Task: estimate the DFT-LDA result for a sheet of TaSSe in No. 160 (number of layers: 4) (remark: doubtful).
Answer: E<sub>vac</sub> − E<sub>F</sub> 6.01 eV